First-principles data

Task: estimate the r2SCAN result for Ca2AuCu3 [Cm] (same cell size and shape as Ca2AuZn3).
Answer: mean nearest-neighbour distance 2.746 Å and Cu-site bond distance averaged over the first neighbor shell 2.826 Å

Task: estimate the PBEsol result for Cu2MgSiSe2Te2 [C2].
Answer: enthalpy of formation -0.36 eV/atom

Q: What does r2SCAN give for ordered MgS0.8Te0.2 [I-4m2] (biaxially strained by -2% in the (001) plane)?
A: The calculated E_g is 2.05 eV.

Q: What does AM05 give for VGe2 [Fddd] (remark: doubtful: it includes the strain energy of another functional's geometry)?
A: The enthalpy of formation is -0.24 eV/atom.

Q: What does PBEsol give for BaPbO3 [C2/m]?
A: The lowest zone-centre optic mode frequency (negative when imaginary) is 61.56 cm^-1.

Q: What does r2SCAN give for YScCu2Te4 [P2/m]?
A: The electron effective mass is 0.34 m₀.

Q: What does PBEsol give for CaYCuS3 [C2/m]?
A: The enthalpy of formation is -1.66 eV/atom.

Task: estimate the PBEsol result for Ag2AlGaSSe3 [P1].
Answer: shear sound speed (polycrystalline) 1.835 km s⁻¹ and θ_D^el 215.0 K

Task: estimate the r2SCAN+SOC result for Ca2LaAlN [P4/mmm].
Answer: volume per atom 24.5 Å³ per atom

Task: estimate the PBEsol result for Mg3ZnGe2O8 [R-3m].
Answer: enthalpy of formation -2.19 eV/atom

Task: estimate the r2SCAN result for MgFeNi2C [P4/mmm] (uniaxially strained by -1.5% along [100]) (remark: doubtful).
Answer: volume per atom 11.1 Å³ per atom

Task: estimate the r2SCAN result for Rb2LaScS4 [P-3m1].
Answer: volume per atom 27.6 Å³ per atom